Simulation summary

| crystal | space group | system | functional | unoccupied surface-state position below the conduction band edge [eV] | scalar surface stress ½ Tr f (positive if tensile) [N/m] |
|---|---|---|---|---|---|
| LaNiB3O7 | Cmme | (001) surface, ending in half a plane of B over 2 B and 5 O | r2SCAN+U | 1.30 | 3.6 |